{"compound": "low-cristobalite SiO2(101) carrying 4.9 single (Q³) SiOH groups per 100 Å²", "system": "reaction O-SiH3* + tBuOH → O-SiH2(OtBu)* + H2 (co-reactant's ligand exchange; following O-H* + SiH3(NiPr2) → O-SiH3* + HNiPr2; the grafted Si is bonded to one O of the surface), lateral cell size 1.63 nm²", "method": "HSE06-D3(BJ)//r²SCAN+rVV10 with a CCSD(T) cluster correction", "remark": "r2SCAN+rVV10 missed its lab check on barriers; a higher saddle may lie on the way", "activation barrier (from the adsorbed state) [eV]": 1.87, "transition-state energy (relative to the separated reactants) [eV]": 0.92, "reverse barrier (from the adsorbed products) [eV]": 2.33}
{"compound": "otherwise uncovered germanium (001) surface with 2×1 periodicity", "system": "reaction SnH2* → SnH* + H* (decomposition of an adsorbed fragment; the group's H moves to a surface Ge atom that is bonded to its site) bridging neighbouring atoms of two dimers in one row (Ge and Ge), lateral cell area of 2.56 nm²", "method": "rev-vdW-DF2//r²SCAN+rVV10", "remark": "r2SCAN+rVV10 missed its lab check on barriers; a state with two lone dangling bonds may have a lower, spin-polarized form; the surface rearranged as it relaxed", "activation barrier [eV]": 0.56, "reverse barrier [eV]": 1.37}
{"compound": "H:Si(100)-2×1 with both atoms of every dimer singly terminated", "system": "reaction Si-H* + Zr(NEtMe)4 → Si-Zr(NEtMe)3* + HNEtMe (ligand exchange on a hydrogen-ended surface), lateral cell size 1.18 nm²", "method": "RPBE//r²SCAN+rVV10", "remark": "not checked against measurements; crowded by its periodic images; the saddle covers only part of the step", "activation barrier (from the adsorbed state) [eV]": 0.51, "transition-state energy (relative to the separated reactants) [eV]": 1.22, "reverse barrier (from the adsorbed products) [eV]": -0.33}